Zr(NMe2)4 adsorbed on 4H-SiC(0001), with one OH on each top Si atom, coverage 1.02 per nm², intact / r²SCAN+rVV10 (remark: an idealized termination; at best metastable, as a reacted form is lower in r2SCAN+rVV10) / shortest bond from adsorbate Zr to surface O 2.57 Å / shortest hydrogen bond (O-H···N, from the surface's H to the acceptor) 1.57 Å / largest change in Zr-N bond length on adsorption 0.086 Å / largest change in C-N bond length on adsorption 0.018 Å / largest change in C-H bond length on adsorption -0.010 Å
aluminium nitride (AlN), P atom occupying an Al lattice site, charge -2 / DFT-r2SCAN (remark: such values missed their lab check, which had only other elements) / initial-state Al 2p binding-energy shift from the perfect crystal (one atom 4.6 Å from the defect's centre) -0.84 eV
aqueous half-reaction [RuF(OH)4(H2O)]⁻ + H⁺ + e⁻ ⇌ [RuF(OH)3(H2O)2]⁻ / r²SCAN-D4/SMD//B3LYP-D4 with no outer waters (remark: the same calculation in ωB97M-V/SMD missed its lab check; the method's mean absolute error on like measurements is 0.26 V) / standard reduction potential vs SHE -0.27 V
bulk solid phase of ZrF4 (C2/c), etch reaction ZrF4(s) + 2 HCOOH(g) → ZrF2(HCOO)2(g) + 2 HF(g) / RPBE//r²SCAN+rVV10 (remark: only r2SCAN+rVV10 has a lab check's verdict) / overall reaction energy per atom removed 1.25 eV
bare NiAl(110) surface, surface Al atom (bonded to 6 Ni and 2 Al, and to O of the adsorbate; 0.2 Å above the adsorbate-free surface's top heavy atom) beside intact adsorbed AlMe2(OiPr), coverage 1.08 per nm² / r²SCAN ΔSCF on r²SCAN+rVV10 geometries (remark: its lab check passed, but had no case like this; its calibration, in a metal, may not carry over) / core-level Al 2p3/2 binding energy (from the Fermi level, calibrated to one measured line) 72.76 eV
bare CoSi2(111), ending in a Si-Co-Si trilayer, surface Si atom (bonded to 3 Co and 2 Si, and to O of the adsorbate; 1.4 Å below the adsorbate-free surface's top heavy atom) beside reacted N2O (split into N2 (on Co) and O (on Si)), coverage 0.91 per nm² / r²SCAN ΔSCF on r²SCAN+rVV10 geometries (remark: its lab check passed, but had no case like this; other products may be lower) / core-level Si 2p3/2 binding energy (from the Fermi level, calibrated to one measured line) 99.90 eV / core-level Si 2p3/2 binding-energy shift (relative to the substrate's own line) 0.51 eV / initial-state part of the Si 2p3/2 shift (relative to the substrate's own line) 0.38 eV / final-state (screening) part of the Si 2p3/2 shift (relative to the substrate's own line) 0.13 eV
PdCu4 (P42/m), r2SCAN structure / PBEsol + Boltzmann transport with a constant relaxation time (remark: the same calculation in r2SCAN missed its lab check on Hall coefficients for a constant mean free path) / ordinary weak-field Hall coefficient at 295 K (negative if electron-like) (field along a) -1.29 ×10⁻¹⁰ m³/C / ordinary weak-field Hall coefficient at 295 K (negative if electron-like) (field along c) 0.417 ×10⁻¹⁰ m³/C / ordinary weak-field Hall coefficient at 295 K (negative if electron-like) (averaged over directions) -0.718 ×10⁻¹⁰ m³/C
Cl at the symmetric tilt GB in hcp Ru with boundary plane (11-21) and tilt axis [1-100], substituting for Ru, 2.39 solute atoms per nm² / PBEsol + Landauer transport (remark: the same calculation in r2SCAN missed its lab check on pure metals' clean boundaries) / specific resistance added to the clean boundary's 0.173 fΩ m² / specific resistance 0.571 fΩ m² / mean electron reflection probability 47.1 % / Landauer conductance per area 0.8253 ×10¹⁵ S/m²